Computed values

| formula | space group | case | lab value | method | computed widest gap near the Fermi level [eV] | computed gap between filled and empty levels [eV] |
|---|---|---|---|---|---|---|
| ordered Cd0.5Zn0.5Te | P1 | magnesium substitutional on zinc (site 3 of 4), 1 in 8 | - | CAM-B3LYP | 4.225 | 4.225 |
| Sc4In3N7 | Imm2 | C substituting for N (site 3 of 7), 1 in 14 | - | r²SCANh | 1.343 | 0.000 |
| Li2SnS3 | C2/c | neutral S interstitial, 24-atom cell | undoped Li2SnS3 (monoclinic, C2/c): band gap = 2.38 eV | DFT-PBEsol | 0.923 | 0.923 |
| Mg3Nb6O11 | P-3m1 | - | - | rMS-RPBEl | 0.357 | 0.357 |
| wurtzstannite CZGS | - | - | band gap = 2.04 eV (orthorhombic) | evGW0@r²SCAN | 1.300 | 1.300 |
| cesium gold bromide (Cs4AuBr3) | Cmmm | neutral gold antisite on the bromine site (site 2 of 2), 32-atom cell | - | DFT-HSE06 | 3.772 | 3.772 |
| chalcopyrite-type CuPN2 | - | - | - | ωB97X | 8.463 | 8.463 |
| titanium tin sulfide (Ti2Sn3S10) | P-3m1 | - | - | DFT (LDA) | 0.258 | 0.258 |